Calculated properties

[GGA-PBEsol] NaLiBr2 [P4/mmm]: ΔHf = -1.65 eV per atom
[LDA] SiO₂ (silicon(IV) oxide) [C222₁]: ΔHf = -3.00 eV per atom [expt.: SiO2 (phase not stated): formation enthalpy -910.9 kJ/mol (298 K)]
[GGA-PBE] ZrTiN [Pmn2₁]: ΔHf = -1.24 eV per atom
[GGA-PBE] Ge₃S₂Se [Immm] (remark: doubtful: it includes the strain energy of another functional's geometry): ΔHf = -0.21 eV per atom
[PBE+D3(BJ)] SnSSe [P3m1]: ΔHf = -0.45 eV per atom
[GGA-PBEsol] SnGePb [Imm2]: ΔHf = 0.17 eV per atom
[GGA-PBE] CrPI [P-6m2] (remark: doubtful: it includes the strain energy of another functional's geometry): ΔHf = -0.05 eV per atom
[LDA] ordered GaTe₀.₅Se₀.₂₅S₀.₂₅, two-dimensional (2D) nanosheet (remark: doubtful: it includes the strain energy of another functional's geometry): ΔHf = -0.39 eV per atom
[GGA-PBE] CuInTe₂ (copper indium ditelluride) [C2/m]: ΔHf = -0.12 eV per atom [expt.: CuInTe2 (I-42d): formation enthalpy -107.1 kJ/mol]
[r²SCAN] FeCoS2 [Imm2] (remark: doubtful: it includes the strain energy of another functional's geometry): ΔHf = -0.23 eV per atom
[GGA-PBE] BaSr3F8 [Pm-3m]: ΔHf = -3.91 eV per atom
[GGA-PBE] ordered Ta₀.₅Nb₀.₅P [P6̄m2]: ΔHf = -0.58 eV per atom
[GGA-PBE] ordered PbSnS₁.₅Se₀.₅ [R3m]: ΔHf = -0.48 eV per atom
[PET-MAD-S 1.6 (machine-learned potential)] ordered GaSe₀.₇₅S₀.₂₅, two-dimensional (2D) nanosheet: ΔHf = -0.70 eV per atom
[MACE-MPA-0 (machine-learned potential)] ordered Sn₀.₂₅Ge₀.₅Si₀.₂₅O₂ [Imm2]: ΔHf = -1.98 eV per atom
[r2SCAN+rVV10] AsSbSeTe₂ [Cm] (remark: doubtful: it includes the strain energy of another functional's geometry): ΔHf = -0.09 eV per atom
[r²SCAN] ordered Ga₀.₇₅In₀.₂₅As₀.₇₅Sb₀.₂₅ [Cm]: ΔHf = -0.36 eV per atom
[GGA-PBE] Cs₂MnCoI₆ [P3̄m1]: ΔHf = -0.89 eV per atom
[GGA-PBEsol] LiPdGa₂ [Fm3̄m]: ΔHf = -0.55 eV per atom
[PBE+U] Ag₃CoO₃ [P4₂/mnm]: ΔHf = -0.56 eV per atom
[PBE+U] LiFeOF₂ [C2/c]: ΔHf = -2.54 eV per atom
[rVV10] BAs (boron monoarsenide) [P6₃/mmc]: ΔHf = 0.38 eV per atom
[LDA] MoReS₂Se₂ [P3m1] (remark: doubtful: it includes the strain energy of another functional's geometry): ΔHf = -0.60 eV per atom
[revTPSS] NbWO₅ [Pmc2₁] (remark: doubtful: it includes the strain energy of another functional's geometry): ΔHf = -2.01 eV per atom